DFT results

transition-state theory on ωB97M-V//r²SCAN+rVV10 predicts that the reaction O-H* + MoO2Cl2 → O-MoO2Cl* + HCl at a full inhibitor layer of 1,3-dimethylimidazol-2-ylidene (bound by IMe + H* → C5H9N2*; 0.7 per nm²) on OH-terminated amorphous SiO2 (4.1 OH nm⁻²) (1.45 nm² periodic slab, gas held at 10 Pa) (remark: not checked against measurements; includes a rearrangement of the surface; one patch of a glass that a learned potential made; the slab has a lower form; with estimated vibrations) has a log10 of the net rate per site in s⁻¹, ignoring competing reactions (250 °C) of 0.3, a log10 of the net rate per site in s⁻¹, ignoring competing reactions (400 °C) of 1.1 and a log10 of the net rate per site in s⁻¹, ignoring competing reactions (550 °C) of 0.8.
transition-state theory on optB88-vdW//r²SCAN+rVV10 gives the reaction HfI4 → HfI3* + I* at a full inhibitor layer of butanal (bound by butanal → C4H7O* + ½ H2; 3.8 per nm²) on clean Ru(0001) surface (1.57 nm² periodic slab, gas held at 10 Pa) (remark: not checked against measurements; from a constrained structure, not a true saddle; the inhibitors move aside, over an unknown barrier; the rate leaves out the wait in a deeper state, so may be far too fast; the top may be a constrained point on the way into the layer; with estimated vibrations) a log10 of the net rate per site in s⁻¹, ignoring competing reactions (150 °C) of 3.0, a log10 of the net rate per site in s⁻¹, ignoring competing reactions (250 °C) of 2.1 and a log10 of the net rate per site in s⁻¹, ignoring competing reactions (350 °C) of 1.4.
transition-state theory on ωB97M-V//r²SCAN+rVV10 gives the reaction O-H* + SiMe2(tBu)(NMe2) → O-SiMe2(tBu)* + HNMe2 (SiMe2(tBu)(NMe2) = (tert-butyl)(dimethylamino)dimethylsilane) on OH-terminated amorphous HfO2 (6.7 OH nm⁻²) (1.19 nm² periodic slab, gas held at 10 Pa) (remark: r2SCAN+rVV10 missed its lab check on sticking probabilities; one patch of a glass that a learned potential made) a log10 of the net rate per site in s⁻¹, ignoring competing reactions (150 °C) of -7.2, a log10 of the net rate per site in s⁻¹, ignoring competing reactions (250 °C) of -6.6, a log10 of the net rate per site in s⁻¹, ignoring competing reactions (350 °C) of -6.2 and a log10 of the net rate per site in s⁻¹, ignoring competing reactions (450 °C) of -5.9.
transition-state theory on rev-vdW-DF2//r²SCAN+rVV10 gives the reaction Zr(NMe2)4 → Zr(NMe2)3* + NMe2* (Zr(NMe2)4 = tetrakis(dimethylamido)zirconium) at a full inhibitor layer of (dimethylamino)trimethylsilane (bound by SiMe3(NMe2) → SiC5H14N* + ½ H2; 2.0 per nm²) on clean W(110) surface (1.48 nm² periodic slab, gas held at 10 Pa) (remark: not checked against measurements; other bonds change too; the inhibitors move aside, over an unknown barrier; the product can fall back, so it assumes a further step that takes 1 s; with estimated vibrations) a log10 of the net rate per site in s⁻¹, ignoring competing reactions (150 °C) of -22.5, a log10 of the net rate per site in s⁻¹, ignoring competing reactions (250 °C) of -22.2 and a log10 of the net rate per site in s⁻¹, ignoring competing reactions (350 °C) of -21.9.